Computed values

* Fe2WO6 in P42/mnm, No. 136: PBE mass density 6.70 g/cc, decomposition energy ΔE_d (compound minus competing phases) 66 meV/atom, energy of cohesion 5.72 eV per atom
* GdHBr in R3m: r2SCAN+rVV10 mass density 6.58 g/cc, decomposition energy ΔE_d (compound minus competing phases) 261 meV/atom, energy of cohesion 3.86 eV per atom
* Cs2InBi in R3, No. 146: r²SCAN mass density 5.26 g/cc, decomposition energy ΔE_d (compound minus competing phases) 41 meV/atom, energy of cohesion 1.97 eV per atom
* alpha-BiF3: r²SCAN mass density 9.49 g/cc, decomposition energy ΔE_d (compound minus competing phases) 222 meV/atom, energy of cohesion 3.59 eV per atom [expt.: density 8.3 g/cm³ (cubic, 298 K); BiF3 (phase not stated): cohesive energy 3.47 eV per atom (heats of formation)]
* NaSr2LaTe4 in Cmmm, No. 65: r²SCAN mass density 4.78 g/cc, decomposition energy ΔE_d (compound minus competing phases) 32 meV/atom, energy of cohesion 4.03 eV per atom
* LiScTiO4 in Pmc21, No. 26: r²SCAN mass density 3.60 g/cc, decomposition energy ΔE_d (compound minus competing phases) 32 meV/atom, energy of cohesion 6.39 eV per atom
* Cs3LaF6 in Fm-3m: PBE mass density 3.89 g/cc, decomposition energy ΔE_d (compound minus competing phases) 20 meV/atom, energy of cohesion 4.57 eV per atom
* La2Ni3Rh in R-3m: r²SCAN mass density 9.16 g/cc, energy of cohesion 4.95 eV per atom, D(E_F) 0.67 per eV per atom